DFT results

compound	symmetry	system	theory	result
La<sub>8</sub>GeSe<sub>4</sub>S<sub>3</sub>	No. 166	-	DFT (r2SCAN)	N(E) within ~0.4 eV of E<sub>F</sub> 0.487 states/eV per atom
TiIrSi	No. 62	neutral Si vacancy (V<sub>Si</sub>), 24 atoms/cell	PBEsol+DMFT	max. long-lived d moment (PM state) 0.152 Bohr magnetons; instantaneous d-shell moment (maximum over sites) 1.597 Bohr magnetons